Computed values

TiP-type HfAs by r2SCAN -> states at the Fermi level per eV per atom of its element (Hf 5d) 0.51, states at the Fermi level per eV per atom of its element (As 4s) 0.004, states at the Fermi level per eV per atom of its element (As 4p) 0.043
Rb2LiAsS4 (Fddd) by r2SCAN+rVV10 -> theoretical least direct gap 2.43 eV